DFT results

At the r²SCAN level, Y2FeC4 [Ibam] shows an elongation of the Wulff shape of 1.44, a degree of flatness of the equilibrium particle shape of 1.28, a surface area fraction of the dominant form on the equilibrium crystal shape of 38 %, a surface energy weighted by Wulff facet area fractions of 1.34 J/m^2, a nanoparticle formation energy (size 5 nm) of -0.200 eV/atom and an equilibrium crystal shape (ECS) sphericity Ψ of 0.87.
At the r²SCAN level, NbMnCo4 [#216] shows an elongation of the Wulff shape of 1, a degree of flatness of the equilibrium particle shape of 1, a surface area fraction of the dominant form on the equilibrium crystal shape of 42 %, a surface energy weighted by Wulff facet area fractions of 2.629 J/m^2, a nanoparticle formation energy (size 5 nm) of 0.115 eV/atom and an equilibrium crystal shape (ECS) sphericity Ψ of 0.99.
At the r²SCAN level, SnP4O12 [Pbcn] shows an elongation of the Wulff shape of 1.189, a degree of flatness of the equilibrium particle shape of 1.09, a surface area fraction of the dominant form on the equilibrium crystal shape of 54 %, a surface energy weighted by Wulff facet area fractions of 0.75 J/m^2, a nanoparticle formation energy (size 5 nm) of -2.078 eV/atom and an equilibrium crystal shape (ECS) sphericity Ψ of 0.86.
At the r2SCAN+rVV10 level, CuSn2Sb3 [#9] shows an elongation of the Wulff shape of 1.04, a degree of flatness of the equilibrium particle shape of 1.018, a surface area fraction of the dominant form on the equilibrium crystal shape of 17 %, a surface energy weighted by Wulff facet area fractions of 0.64 J/m^2, a nanoparticle formation energy (size 5 nm) of 0.185 eV/atom and an equilibrium crystal shape (ECS) sphericity Ψ of 0.95.
At the r2SCAN+rVV10 level, Sc3Te2S2 [#12] shows an elongation of the Wulff shape of 1.11, a degree of flatness of the equilibrium particle shape of 1.24, a surface area fraction of the dominant form on the equilibrium crystal shape of 61 %, a surface energy weighted by Wulff facet area fractions of 0.523 J/m^2, a nanoparticle formation energy (size 5 nm) of -1.703 eV/atom and an equilibrium crystal shape (ECS) sphericity Ψ of 0.82.
At the r²SCAN level, Ba3Cd9In2 [Immm] shows an elongation of the Wulff shape of 1.05, a degree of flatness of the equilibrium particle shape of 1.029, a surface area fraction of the dominant form on the equilibrium crystal shape of 35 %, a surface energy weighted by Wulff facet area fractions of 0.58 J/m^2, a nanoparticle formation energy (size 5 nm) of -0.207 eV/atom and an equilibrium crystal shape (ECS) sphericity Ψ of 0.96.
At the r²SCAN level, YNiSi3 [#65] shows an elongation of the Wulff shape of 1.26, a degree of flatness of the equilibrium particle shape of 1.04, a surface energy weighted by Wulff facet area fractions of 1.493 J/m^2, a nanoparticle formation energy (size 5 nm) of -0.508 eV/atom and an equilibrium crystal shape (ECS) sphericity Ψ of 0.90.
At the r²SCAN level, Ti3VC4 [#65] shows an elongation of the Wulff shape of 1.05, a degree of flatness of the equilibrium particle shape of 1, a surface energy weighted by Wulff facet area fractions of 1.58 J/m^2, a nanoparticle formation energy (size 5 nm) of -0.729 eV/atom and an equilibrium crystal shape (ECS) sphericity Ψ of 0.81.
According to r2SCAN+U, mullite-type Bi2Fe4O9 has an elongation of the Wulff shape of 1.29, a degree of flatness of the equilibrium particle shape of 1.09, a surface area fraction of the dominant form on the equilibrium crystal shape of 30 %, a surface energy weighted by Wulff facet area fractions of 0.95 J/m^2, a nanoparticle formation energy (size 5 nm) of -1.488 eV/atom and an equilibrium crystal shape (ECS) sphericity Ψ of 0.93.
At the r²SCAN level, TiTaNi6 [P-6m2] shows an elongation of the Wulff shape of 1, a degree of flatness of the equilibrium particle shape of 1.02, a surface area fraction of the dominant form on the equilibrium crystal shape of 35 %, a surface energy weighted by Wulff facet area fractions of 2.55 J/m^2, a nanoparticle formation energy (size 5 nm) of -0.157 eV/atom and an equilibrium crystal shape (ECS) sphericity Ψ of 0.95.
At the r²SCAN level, ZnWN2 [#194] shows an elongation of the Wulff shape of 1, a degree of flatness of the equilibrium particle shape of 1.51, a surface energy weighted by Wulff facet area fractions of 1.98 J/m^2, a nanoparticle formation energy (size 5 nm) of -0.258 eV/atom and an equilibrium crystal shape (ECS) sphericity Ψ of 0.94.
According to r²SCAN, La4ZrN4 [#166] has an elongation of the Wulff shape of 1, a degree of flatness of the equilibrium particle shape of 1.16, a surface area fraction of the dominant form on the equilibrium crystal shape of 49 %, a surface energy weighted by Wulff facet area fractions of 0.695 J/m^2, a nanoparticle formation energy (size 5 nm) of -1.302 eV/atom and an equilibrium crystal shape (ECS) sphericity Ψ of 0.87.
At the r²SCAN level, double perovskite Ca2ScSbO6 shows an elongation of the Wulff shape of 1.03, a degree of flatness of the equilibrium particle shape of 1.01, a surface area fraction of the dominant form on the equilibrium crystal shape of 23 %, a surface energy weighted by Wulff facet area fractions of 1.46 J/m^2, a nanoparticle formation energy (size 5 nm) of -2.824 eV/atom and an equilibrium crystal shape (ECS) sphericity Ψ of 0.935.
At the r²SCAN level, La2BiTe [#141] shows an elongation of the Wulff shape of 1, a degree of flatness of the equilibrium particle shape of 1.01, a surface energy weighted by Wulff facet area fractions of 0.48 J/m^2, a nanoparticle formation energy (size 5 nm) of -1.440 eV/atom and an equilibrium crystal shape (ECS) sphericity Ψ of 0.81.
At the r²SCAN level, Sr4As2O [#139] shows an elongation of the Wulff shape of 1, a degree of flatness of the equilibrium particle shape of 1.04, a surface area fraction of the dominant form on the equilibrium crystal shape of 36 %, a surface energy weighted by Wulff facet area fractions of 0.63 J/m^2, a nanoparticle formation energy (size 5 nm) of -1.710 eV/atom and an equilibrium crystal shape (ECS) sphericity Ψ of 0.91.
At the r2SCAN+rVV10 level, Zn4MnTe4S [#82] shows an elongation of the Wulff shape of 1.03, a degree of flatness of the equilibrium particle shape of 1, a surface area fraction of the dominant form on the equilibrium crystal shape of 64 %, a surface energy weighted by Wulff facet area fractions of 0.48 J/m^2, a nanoparticle formation energy (size 5 nm) of -0.486 eV/atom and an equilibrium crystal shape (ECS) sphericity Ψ of 0.91.